DFT results

HSE06 predicts that interstitial W in cubic La2O3 (Ia-3) (with the pure elements as reservoirs) (remark: a lower state may be missing; a hybrid suits this metal reservoir poorly; not checked against measurements) has a formation energy with Fermi level at valence band top (charge +1) of 1.97 eV and a formation energy with Fermi level at valence band top (charge 0) of 5.94 eV.
r²SCAN with HSE06 band edges gives I on P's site in Ga3AlP4 (P-43m) (an ordered alloy, in the growth that favours it most, with chemical potentials relative to the elements of -1.06 eV for I and -1.05 eV for P) (remark: not converged with the cell's size; not checked against measurements) a formation energy with Fermi level at valence band top (charge +2) of 0.10 eV, a formation energy with Fermi level at valence band top (charge +1) of 1.97 eV, a formation energy with Fermi level at valence band top (charge 0) of 3.61 eV and a formation energy with Fermi level in mid gap of 2.39 eV.
r²SCAN with HSE06 band edges gives interstitial Ar in ScAl7N8 (Cm) (an ordered alloy, in the growth that favours it most, with chemical potentials relative to the elements of 0 eV for Ar) (remark: a lower state may be missing; the guest may have taken a host atom's site; an unsure finite-size correction; not converged with the cell's size; not checked against measurements) a formation energy with Fermi level at valence band top (charge +3) of 4.08 eV.
r²SCAN with HSE06 band edges predicts that the C_Se defect in cubic ordered Mg0.125Zn0.875Se (F-43m) (an ordered alloy, on the 16e site with 3 Zn + 1 Mg neighbours at a mean 2.47 Å, in the growth that favours it most, with chemical potentials relative to the elements of 0 eV for C and -1.7 eV for Se) (remark: an unsure finite-size correction; not checked against measurements) has a formation energy with Fermi level at valence band top (charge +4) of 4.80 eV.
r²SCAN with HSE06 band edges predicts that the Be_Zr defect in ordered Hf0.5Zr0.5O2 (Cmmm) (in the growth that favours it most, with chemical potentials relative to the elements of -4.85 eV for Be and -9.04 eV for Zr) (remark: the host itself is unstable; the chemical potentials are unsure; not checked against measurements) has a formation energy with Fermi level at valence band top (charge +3) of 1.80 eV, a formation energy with Fermi level at valence band top (charge +2) of 2.50 eV, a formation energy with Fermi level at valence band top (charge +1) of 3.80 eV, a formation energy with Fermi level at valence band top (charge 0) of 5.45 eV, a formation energy with Fermi level at valence band top (charge -2) of 6.86 eV and a formation energy with Fermi level in mid gap of 1.56 eV.
r²SCAN+rVV10 with HSE06 band edges predicts that the B_Bi defect in monoclinic BiSbTe3 (P2/m) (an ordered alloy, in the growth that favours it most, with chemical potentials relative to the elements of 0 eV for B and -0.67 eV for Bi) (remark: an unsure finite-size correction; not checked against measurements) has a formation energy with Fermi level at valence band top (charge 0) of 1.57 eV and a formation energy with Fermi level in mid gap of 1.57 eV.
r²SCAN with HSE06 band edges predicts that the Se_C defect in monoclinic B4C (Cm) (on the 2a site with 6 B neighbours at a mean 1.74 Å, in the growth that favours it most, with chemical potentials relative to the elements of -0.64 eV for Se and -0.55 eV for C) (remark: not converged with the cell's size; not checked against measurements) has a formation energy with Fermi level at valence band top (charge +2) of 1.96 eV, a formation energy with Fermi level at valence band top (charge +1) of 4.24 eV, a formation energy with Fermi level at valence band top (charge 0) of 6.08 eV, a formation energy with Fermi level at valence band top (charge -1) of 9.35 eV, a formation energy with Fermi level at valence band top (charge -2) of 12.62 eV and a formation energy with Fermi level in mid gap of 5.76 eV.
r²SCAN with HSE06 band edges predicts that the Ni_Si defect in zircon (ZrSiO4) (in the growth that favours it most, with chemical potentials relative to the elements of -1.31 eV for Ni and -7.11 eV for Si) (remark: an unsure finite-size correction; not checked against measurements) has a formation energy with Fermi level at valence band top (charge -4) of 21.33 eV.
r²SCAN with HSE06 band edges + a hydrogenic model with r²SCAN's band mass gives the Y_Zn defect in sphalerite (ZnS) (in the growth that favours it most, with chemical potentials relative to the elements of -3.08 eV for Y and 0 eV for Zn) (remark: not checked against measurements) a formation energy with Fermi level at valence band top (charge 0) of 2.88 eV.
r²SCAN with HSE06 band edges predicts that the Br_O defect in hexagonal GeO2 (in the growth that favours it most, with chemical potentials relative to the elements of -1.08 eV for Br and -2.64 eV for O) (remark: not converged with the cell's size; an unsure finite-size correction; not checked against measurements) has a formation energy with Fermi level at valence band top (charge +3) of -3.11 eV.
r²SCAN+rVV10 with HSE06 band edges gives the Hf_Pb defect in rock salt PbSe (Fm-3m) (in the growth that favours it most, with chemical potentials relative to the elements of -1.96 eV for Hf and 0 eV for Pb) (remark: not checked against measurements) a formation energy with Fermi level at valence band top (charge +2) of -0.91 eV and a formation energy with Fermi level in mid gap of -0.19 eV.
r²SCAN with HSE06 band edges predicts that the La_Al defect in cubic ordered Ga0.875Al0.125As (F-43m) (an ordered alloy, in the growth that favours it most, with chemical potentials relative to the elements of -2.77 eV for La and -0.37 eV for Al) (remark: not converged with the cell's size; not checked against measurements) has a formation energy with Fermi level at valence band top (charge +2) of 3.33 eV, a formation energy with Fermi level at valence band top (charge 0) of 2.97 eV and a formation energy with Fermi level in mid gap of 2.97 eV.
r²SCAN with HSE06 band edges predicts that the Co_C defect in orthorhombic Si2CN4 (Aea2) (with chemical potentials relative to the elements of 0 eV for Co and 0 eV for C) (remark: not converged with the cell's size; the host itself is unstable; the chemical potentials are unsure; not checked against measurements) has a formation energy with Fermi level at valence band top (charge +2) of 3.33 eV.
r²SCAN with HSE06 band edges predicts that the K_In defect in tetragonal ordered In0.5Al0.5P (P-4m2) (in the growth that favours it most, with chemical potentials relative to the elements of -0.84 eV for K and -0.37 eV for In) (remark: not checked against measurements) has a formation energy with Fermi level at valence band top (charge +1) of 3.48 eV, a formation energy with Fermi level at valence band top (charge 0) of 3.99 eV, a formation energy with Fermi level at valence band top (charge -1) of 4.73 eV, a formation energy with Fermi level at valence band top (charge -2) of 5.99 eV and a formation energy with Fermi level in mid gap of 3.59 eV.
r²SCAN with HSE06 band edges gives the I_C defect in cubic C (Fd-3m) (in the growth that favours it most, with chemical potentials relative to the elements of -1.06 eV for I and 0.12 eV for C) (remark: not converged with the cell's size; not checked against measurements) a formation energy with Fermi level at valence band top (charge -2) of 34.27 eV.
r²SCAN with HSE06 band edges gives the Au_Nb defect in B-Nb2O5 (C2/c) (in the growth that favours it most, with chemical potentials relative to the elements of 0 eV for Au and -7.36 eV for Nb) (remark: not checked against measurements) a formation energy with Fermi level at valence band top (charge +4) of 0.29 eV, a formation energy with Fermi level at valence band top (charge +3) of 0.87 eV, a formation energy with Fermi level at valence band top (charge +2) of 2.13 eV, a formation energy with Fermi level at valence band top (charge +1) of 3.29 eV, a formation energy with Fermi level at valence band top (charge 0) of 4.43 eV and a formation energy with Fermi level at valence band top (charge -1) of 6.69 eV.